Computed values

| formula | case | functional | remark | ¹¹⁵In quadrupolar coupling constant C_Q [MHz] |
|---|---|---|---|---|
| a-InGaZnO₄ (cooling rate 270 K/ps) | In atom (bonded to 4 O; to 6 O without the defect; 3.01 Å from the defect) at interstitial H (charge +1; as a hydroxyl; nearest metals Ga at 2.4 Å, Ga at 2.6 Å, In at 2.7 Å, In at 2.8 Å and Ga at 2.9 Å) | LAK on r2SCAN geometries | such values missed their lab check, which had only other elements; a learned potential made the glass | 263 |